DFT results

yttrium-doped Hf0.25Zr0.75O2 in the polar Pca2_1 phase, Y on 6.25% of cation sites with compensating V_O on 1.56% of O sites, fully relaxed Zr23Hf7Y2O63 supercell, one special quasi-random structure by DFT-PBEsol → mean static permittivity (at fixed strain) 25.4, static permittivity along the long axis a (at fixed strain) 21.9, static permittivity along b (at fixed strain) 27.1, static permittivity along the polar axis c (at fixed strain) 27.2
α-cristobalite SiO2(101) with 4.9 single silanols per nm², band of the bend of OH bonded to Si (mixed with the Si-O stretch of OH bonded to Si; motion of the slab's own bonds; the lower in wavenumber of 2 such; one mode per cell) at the reacting site after the step O-Ru(C5H5)* + H2O → O-Ru(OH)* + CpH (earlier: RuCp2 binds at O-H and loses Cp as CpH), 1.6 nm² cell by DFT-PBEsol (remark: such values missed their lab check in r2SCAN+rVV10; the product may have lower forms) → harmonic wavenumber 868 cm-1
zinc-blende CdTe in F-43m, Ge on Cd's site, net spin 1 μB at charge +1 and 0 μB at charge 0 by DD-r2SCAN → transition level above valence band (+1/0) 0.85 eV, transition level below conduction band (+1/0) 0.95 eV; vs experiment: CdTe (F-43m): defect level below the conduction band = 0.95 eV (for Ge, deep donor, Cd site)
Cl-substituted a-HfO2 that started with 6.7 OH per nm², with 3.3 Cl per nm² replacing OH, recoil ejection of Hf from the surface, kick along the outward normal to the Hf atom, which has 5 Hf-O and 2 Hf-Cl bonds to the surface and lies 3.39 Å below the highest atom, 1.19 nm² cell at 0 K, one trajectory after a recoil of 15.57 eV, the departing fragment being the kicked atoms with any ligands that hung on them, less any that have broken away by r2SCAN molecular dynamics (remark: may be off, as the trajectory didn't conserve energy well; a learned potential made the glass) → kinetic energy of the departing fragment along the normal (at 494.31 fs) 1.63 eV, kinetic energy of the departing fragment along the normal (at 556.88 fs) 0.61 eV
interstitial H near the interface of Al2O3 on cation-terminated In0.5Ga0.5As(001), 5.1 Å into the amorphous Al2O3 from interface 1, the upper cation-terminated (001) face of In0.5Ga0.5As against Al2O3, bonded to 1 O at charge +1, bonded to 2 Al at charge -1 by DFT-HSE06 (remark: one site in one model; shallow levels aren't counted; includes a wider rearrangement of the stack) → stable charge across the gap of In0.5Ga0.5As 1 e
amorphous In-Ga-Zn-O (In:Ga:Zn = 1:2:1), O atom (bonded to 2 Ga and 1 Zn at 1.88 to 1.95 Å), defect-free quenched configuration #8 by DFT-r2SCAN (remark: such values missed their lab check; a learned potential made the glass) → quadrupole coupling C_Q of ¹⁷O 4.15 MHz, field-gradient asymmetry η 0.10
(2×1) phase of Cl-covered Ge(001), reaction PH3(g) + Cl* → PH2* + HCl(g) (exchange with a surface group; the two bonds swap partners) at a surface Ge atom, surface supercell of 2.56 nm² by transition-state theory on ωB97M-V//r2SCAN+rVV10 (remark: not checked against measurements) → log10 of the rate of crossing the barrier in s⁻¹ (from the gas at 1 Torr, per free site, 300 °C) -2.2, log10 of the rate of crossing the barrier in s⁻¹ (from the gas at 1 Torr, per free site, 400 °C) -1.5, log10 of the rate of crossing the barrier in s⁻¹ (from the gas at 1 Torr, per free site, 500 °C) -1.0
polar orthorhombic (Pca21) HfO2 with In on 6.25% of the cation sites and compensating vacancies on 1.56% of the O sites, clamped to the polar phase's (001) plane at -2% biaxial strain, in its own lowest orientation, one quasi-random Hf30In2O63 cell by DFT-PBEsol (remark: not checked against measurements) → shortest edge of the pseudocubic cell 4.927 Å, middle edge of the pseudocubic cell 5.126 Å, longest edge of the pseudocubic cell 5.253 Å